Computed values

Within PBEsol on r2SCAN geometries, Fe diffusing by the vacancy mechanism in NiSi in No. 62 (at a Ni lattice site with a paired Ni vacancy, cell axes ordered b < a < c) (remark: not checked against measurements; an upper bound; activation energies built on it missed their lab check) is found to have an Em along [010] of 2.73 eV, an upper bound on the 3D migration barrier of 3.19 eV and a highest saddle-point energy for solute jumps, relative to the most stable solute–vacancy pair of 2.73 eV.

Within rev-vdW-DF2, solid C12H26Br2GeN2 (SMILES CC1C(C)[N](C(C)(C)C)[Ge]([Br])([Br])[N]1C(C)(C)C) (molecular lattice, sp. gr. P21/c, primitive-cell Z = 4, hypothetical packing borrowed from the Si congener, ordered version of a disordered structure) is found to have an average germanium–bromine bond length of 2.358 Å, an average germanium–nitrogen bond length of 1.813 Å, a shortest intermolecular H···H distance of 2.13 Å, a shortest intermolecular Br···Br distance of 3.56 Å and a minimum intermolecular Br–H distance of 2.90 Å.

the reaction SiF₂(SH)(g) + e⁻ → SiF(SH)⁺(g) + F⁻(g) + e⁻ was studied in r2SCAN-D4//ωB97X-D3(BJ) (remark: not checked against measurements), where its 0 K thermochemical limit for the reaction equals 10.72 eV.

The reaction O-H* + (O)2WCl3* → (O)3WCl2* + HCl (later ligand exchange; following O-H* + WCl5 → O-WCl4* + HCl and then O-H* + O-WCl4* → (O)2WCl3* + HCl; the grafted W is bonded to two O of the surface) on amorphous SiO₂ with 4.1 OH/nm² (lateral cell area of 1.45 nm²) was studied in RPBE//r2SCAN+rVV10 (remark: not checked against measurements; one patch of a glass that a learned potential made), where its reaction energy to separated products at the most favorable site found equals 0.76 eV.

Within B2GP-PLYP-D3(BJ)//ωB97X-D3(BJ), gaseous GeCl2(NMe2)2 (name: dichlorobis(dimethylamino)germane) (remark: not checked against measurements) is found to have a vertical ionization energy of 8.76 eV, an AIE of 8.03 eV, an AEA of 0.82 eV and an anion VDE of 2.49 eV.

Within r2SCAN + Landauer transport, O at the (101̄3)[12̄10] symmetric tilt grain boundary in hcp Ru (interstitial segregant, 4.5 atoms/nm² of boundary) (remark: this method missed its lab check on pure metals' clean boundaries; may not be converged) is found to have a segregation-induced change in GB specific resistance of 0.272 fΩ m², an area-specific resistance of 0.590 fΩ m², a 1 − T̄ (T̄ = mean electron transmission probability) of 51.0 % and an area-normalised Landauer conductance, G/A of 0.8635 ×10¹⁵ S/m².

An O atom (neighbours Ga at 1.82 Å (which has 4 O), Ga at 1.93 Å (4 O), In at 2.08 Å (5 O); 2.7 Å from the defect) at an O vacancy (charge +2; the missing O was bonded to 2 In and 1 Ga; nearest metals In at 2.0 Å, In at 2.4 Å, Ga at 2.6 Å, Ga at 3.0 Å and Ga at 3.4 Å) in amorphous In-Ga-Zn-O (In:Ga:Zn = 3:2:1) was studied in r²SCAN (remark: such values missed their lab check; a learned potential made the glass), where its nuclear quadrupole coupling constant C_Q of ¹⁷O equals 5.36 MHz and its EFG asymmetry parameter η equals 0.25.

Within r2SCAN+rVV10, the reaction Si-O + H2O → Si-OH + H-O of one molecule with one Si-O bond in Hf₂Si₂O₅N₂ with an amorphous structure (one typical scissile bond of 1.59 Å, first coordination shell of the attacked Si: 4 O, of the leaving O: 1 Si and 1 Hf subtending 129°) (remark: this method missed its lab check on reaction energies; a learned potential made the glass; other bonds change too; the search is unsure in glasses with a metal; the attacked bond doesn't fully break) is found to have a ΔG of reaction at 25 °C, 1 bar per gas of 0.70 eV, a ΔG of reaction at 400 °C, 1 bar per gas of 1.37 eV and a ΔG of reaction at 900 °C, 1 bar per gas of 2.24 eV.

TiN(111), with a full layer of O in the places of the next N, and H on one O in three was studied in r2SCAN+rVV10 (remark: an idealized termination), where its first moment of the d-projected DOS of top-layer Ti, relative to the Fermi level equals 0.75 eV.

Within HSE06 on r2SCAN geometries, an O vacancy holding one H (charge 0; as H on metal; the missing O was bonded to 1 In and 3 Zn; nearest metals Zn at 2.0 Å, Zn at 2.2 Å, Zn at 2.3 Å, In at 2.4 Å and Zn at 2.7 Å) in amorphous oxide of In and Zn in the atomic ratio 1:2 (remark: not checked against measurements; a learned potential made the glass; it may ionize in a larger cell; this form is never the stable one in HSE06) is found to have an In, Ga and H hyperfine-induced ESR width (SD of the full spectrum about its centre) of 4.9 mT, a root-mean-square width of the entire electron spin resonance spectrum arising from indium, gallium and hydrogen hyperfine interactions (neglecting the nucleus that broadens it most) of 4.1 mT and a spin PR (fraction of the ~160-atom supercell) of 0.045.

An In atom (neighbours O at 2.04, 2.15, 2.17, 2.21 and 2.26 Å; nearest metal In at 3.07 Å; 4.82 Å from the defect) at an O vacancy (charge +1; the missing O was bonded to 1 In and 2 Ga; nearest metals Ga at 1.7 Å, In at 1.8 Å, Ga at 2.5 Å, Zn at 3.4 Å and In at 3.4 Å) in low-density non-crystalline InGaZnO₄ (mass density 5.53 g/cm³) was studied in r²SCAN (remark: not checked against measurements; a learned potential made the glass; this method's Ga and In couplings were 30 to 70% too small in two measured radicals; the isotropic part lacks core polarization; this form is never the stable one in HSE06), where its ¹¹⁵In isotropic hyperfine coupling constant equals 139 MHz, its ¹¹⁵In A-tensor principal value (smallest by absolute value) equals 135 MHz, its middle eigenvalue of the In-115 hyperfine matrix (ordered by magnitude) equals 135 MHz and its principal ¹¹⁵In hyperfine coupling constant of greatest magnitude equals 147 MHz.

Within transition-state theory on r2SCAN+rVV10, the etch step (*Ge)2(*GeF)GeF → (*Ge)2GeF2 + *Ge (F moving from its neighbour; once the site has reacted with 1 F2) on unpassivated Ge(100) surface, p(2×2) reconstruction with buckled dimers (A = 1.28 nm² per surface cell) (remark: this method missed its lab check on barriers) is found to have a log10(k/s⁻¹) for barrier crossing at 25 °C of -10.8, a log10(k/s⁻¹) for barrier crossing at 250 °C of -0.6 and a log10(k/s⁻¹) for barrier crossing at 600 °C of 4.8.

Within r2SCAN-D4/SMD//B3LYP-D4 with 12 explicit outer waters, the complex formation step C₂H₃N + [Fe(H₂O)₆]³⁺ ⇌ [Fe(C₂H₃N)(H₂O)₅]³⁺ + H₂O in aqueous medium (ligand, in any protonation state: acetonitrile) (remark: the same calculation in ωB97M-V/SMD missed its lab check; the method's mean absolute error on like measurements is 1.9 log units; a structure keeps a stray imaginary mode) is found to have a log₁₀ K_bind (25 °C) of -2.1.

Within rev-vdW-DF2//r2SCAN+rVV10, the reaction [C2H3O2]* + HfCp(NMe2)3 → NMe2* + [C2H3O2]Hf(C5H5)(NMe2)2* (HfCp(NMe2)3 = (cyclopentadienyl)tris(dimethylamido)hafnium) at a full inhibitor layer of acetic acid (bound by AcOH → C2H3O2* + ½ H2; 6.7 per nm²), less one molecule per cell, on clean Cu(111) (slab cell with a surface area of 1.48 nm²) (remark: not checked against measurements; an unconfirmed saddle) is found to have an ETS relative to the separated reactants of 1.30 eV and an ETS − EIS, with the adsorbed state as initial state (IS) of 1.79 eV.

gaseous AlF2(NMe2) was studied in HSE06-D3(BJ)//r2SCAN+rVV10 (remark: only r2SCAN+rVV10 has a lab check's verdict), where its energy change on forming the dimer from two monomers, per dimer equals -2.99 eV.

Within LDA, indium-doped wurtzite Al₀.₆₇Sc₀.₃₃N (16.7% of cation sites) (0 GPa, Al₂₄Sc₁₆In₈N₄₈ quasirandom supercell, single configuration) (remark: the same calculation in HSE06 missed its lab check) is found to have a calculated band gap Eg (counting any defect levels) of 2.83 eV.

Slip by 1/2[11̄0] on the (111) plane in GaSb in No. 216 (shuffle-type slip plane) was studied in LDA on r2SCAN geometries (remark: not checked against measurements), where its unstable stacking-fault energy, also relaxed sideways equals 814 mJ/m².

Zr-Al divacancy in ZrAl in Cmcm was studied in r²SCAN (remark: this method missed its lab check on diffusion in compounds; a lower path may exist; uses lower magnetic states in which it wasn't relaxed), where its migration energy along a equals 1.00 eV, its activation energy for diffusion along a (formation + migration), stoichiometric crystal at 300 °C equals 5.50 eV, its migration energy Em (∥ b) equals 2.12 eV, its b-axis diffusion activation energy, E_f + Em, stoichiometric crystal at 300 °C equals 6.62 eV, its c-axis migration barrier equals 1.06 eV and its Ea of diffusion along [001], formation energy included, stoichiometric material at 300 °C equals 5.56 eV.

Within r²SCAN, interstitial H next to interstitial N in 4H-SiC in P63mc (4H polytype, charge 0, Cs symmetry, atom: the defect's H, with 1 C as neighbours) is found to have an ωE (stiffest axis, all other atoms clamped) of 2868 cm-1, a second-highest vibrational wavenumber from the single-atom partial Hessian (all other atoms frozen) of 1466 cm-1 and an Einstein wavenumber along the softest principal axis (all other atoms fixed) of 1080 cm-1.

a Ga vacancy containing extra H near the interface of amorphous HfO₂ on amorphous InGa₃Zn₂O₈ (distance from interface 1 into the amorphous InGa₃Zn₂O₈: 3.0 Å) was studied in HISS (remark: one site in one model; shallow levels aren't counted; the passivant doesn't stay bonded at the defect; the defect moves or rebonds away from this site; includes a wider rearrangement of the stack; its depth differs with its charge), where its energetically favored charge state with the Fermi level at the top of the valence band of amorphous InGa₃Zn₂O₈ equals 4 e and its stable charge state with the Fermi level at the conduction band minimum of a-InGa₃Zn₂O₈ equals -2 e.

Within rev-vdW-DF2//r2SCAN+rVV10, the etch step F2(g) → F (on a further Si and a further Si) + F (on its neighbour Si), with the surface's Si-Si parted (the first reaction of F2 near the Ge-Si back bond of (*Si)2(*SiH)GeH; Ge in place of the reacting Si atom) on mono-H-terminated Si(100)-(2×1) (one H bonded to each dimer atom) (A = 1.18 nm² per surface cell) (remark: not checked against measurements) is found to have an energy change from the separated reactants to the product of -5.40 eV.

Within r²SCAN, the Si_Hf-Lu_Hf associate in monoclinic HfO₂ (charge -1, C1 symmetry, local vibrational mode: the 2nd highest of 2, mainly a stretch of O-Si) (remark: its lab check passed, but had no case like this; may lie within the host's longitudinal optical band) is found to have a harm. freq. of 862 cm-1, a harmonic frequency with the defect's ²⁸Si replaced by ³⁰Si of 856 cm-1 and a harmonic frequency ω with an O atom 1.66 Å away from the defect's Si labeled as ¹⁸O instead of ¹⁶O of 839 cm-1.

an N vacancy close to the Si₃N₄/Al₀.₂₅Ga₀.₇₅N interface for the two polar orientations of Al₀.₂₅Ga₀.₇₅N (2.3 Å from the N-face Al₀.₂₅Ga₀.₇₅N (0001̄) interface (interface 2) into the amorphous Si₃N₄, bonded to 3 Si) was studied in r²SCAN (remark: one site in one model; one charge is only metastable; the glass itself may hold the carrier; the defect moves or rebonds away from this site; not converged with the cell's size; the same calculation in HSE06 missed its lab check), where its trap energy ET − EV for the -2/-3 transition, with respect to the Al₀.₂₅Ga₀.₇₅N valence band equals 3.56 eV.

The reaction Si-H + HF → Si-F + H2 of one molecule with one Si-H bond in Si₅₂N₅₆H₁₆ supercell representing Si-rich amorphous SiN:H with 13 at% H (at one 1.47 Å bond picked for a low transition state, with the attacked Si bonded to 1 H and 3 N, and the leaving H to 1 Si, before the molecule comes) was studied in r2SCAN+rVV10 (remark: the glass is a bond-switching model), where its net Bader charge of the silicon atom under attack equals 2.99 e and its Bader charge on the leaving H atom equals -0.66 e.

Within rev-vdW-DF2, the reaction Ir(CO)* → Ir* + CO* on Al/Ir-terminated IrAl(110) (remark: this method puts whole depositions too far uphill) is found to have an energy change of the surface reaction, each species adsorbed on its own of 0.16 eV.

Within r2SCAN+SOC, HfNiAl in No. 189 (after r2SCAN structural relaxation) is found to have an average Fermi velocity of 4.36 ×10⁵ m/s.

Within r²SCAN, an O atom (neighbours Ga at 1.87 Å (which has 4 O), Ga at 1.92 Å (3 O), In at 2.09 Å (5 O); 2.3 Å from the defect) at an O vacancy (charge 0; the missing O was bonded to 1 In, 1 Ga and 1 Zn; nearest metals Ga at 1.4 Å, Zn at 1.6 Å, In at 2.4 Å, Ga at 3.1 Å and In at 3.4 Å) in amorphous In-Ga-Zn oxide (In:Ga:Zn = 1:3:2) (remark: such values missed their lab check; a learned potential made the glass) is found to have a nuclear quadrupole coupling constant C_Q of ¹⁷O of 6.15 MHz and an EFG asymmetry parameter η of 0.19.

the reaction chain-C6* → CCCC* + C2* on Co/Si-terminated CoSi(100) (chain-C6: a chain of bare carbon atoms) was studied in RPBE//rev-vdW-DF2 (remark: the barrier may be far too high, as the path may not begin at the reactant's lowest pose), where its Ea from the adsorbed reactant equals 1.48 eV.

An O atom (bonded to 3 In and 1 Ga at 2.12 to 2.22 Å) in amorphous oxide of In and Ga in the atomic ratio 1:1 (defect-free quenched configuration #3) was studied in r²SCAN (remark: such values missed their lab check; a learned potential made the glass), where its nuclear quadrupole coupling constant C_Q of ¹⁷O equals 3.19 MHz and its EFG asymmetry parameter η equals 0.55.

Within HSE06, a vacancy of S beside a vacancy of S across the layer in free-standing monolayer GeS (puckered) (remark: such values missed their lab check) is found to have a (+/0) defect level above the top of the valence band of 0.45 eV, a (+/0) defect level below the bottom of the conduction band of 2.01 eV, an ε(+1/0) vs. vacuum of -5.14 eV, a (0/−) defect level above the top of the valence band of 1.86 eV, a (0/−) defect level below the bottom of the conduction band of 0.59 eV and an ε(0/-1) vs. vacuum of -3.73 eV.

Within r2SCAN+rVV10//rev-vdW-DF2, the surface step SiCl₄(ads) → SiCl₃(ads) + Cl(ads) on CsCl-structured RuSi(110) with mixed Ru/Si termination (remark: the same calculation in rev-vdW-DF2 missed its lab check; DFT didn't follow the whole path) is found to have an Ea from the adsorbed reactant of 0.72 eV and an apparent activation barrier, referenced to the gas-phase reactant of 0.19 eV.

Within r2SCAN + Boltzmann transport, Al₈Mo₃ in No. 12 (remark: this method missed its lab check; it has a gap in HSE06, so may be no metal) is found to have a ρxx at 673 K (phonon-limited, along a) of 293 micro-ohm cm, a phonon-limited electrical resistivity along the b axis at 673 K, ρyy of 665 micro-ohm cm, a phonon-limited resistivity at 673 K, zz component of 303 micro-ohm cm, a phonon-limited resistivity at 673 K, xz component of -76.5 micro-ohm cm and a direction-averaged phonon-limited resistivity at 673 K of 345 micro-ohm cm.